Computed values

Crystal, Case, Functional, Remark, Result
shorted metal-ferroelectric-metal structure of Pca2_1 HfO2(001) with Ti-terminated TiN(111) as top and bottom electrodes, "8 cation planes thick, rock-salt TiN strained to fit the film, abrupt single-domain model, polarization counted from cubic fluorite, with 1/2 O removed and 1/2 F added for each outermost cation at its top interface, at the top electrode", r2SCAN+rVV10, this method missed its lab check; includes any change in the interface's bonding, ΔφBn on switching P from pointing toward the electrode to pointing away from it 0.37 eV; effective screening length 0.030 angstrom
"w-Al0.67Sc0.33N(0001) capacitor (Mo(110) electrodes, shorted, V = 0)", "8 cation planes thick, ordered alloy with zigzag chains of the rarer cation, bcc Mo strained to fit the film, single domain, with 1/3 O added for each outermost cation at its top interface, at the top electrode", PBEsol with a finer k-mesh on r2SCAN+rVV10 geometries, the same calculation in r2SCAN+rVV10 missed its lab check; an interface reacted; includes any change in the interface's bonding, ΔφBn on switching P from pointing toward the electrode to pointing away from it 0.13 eV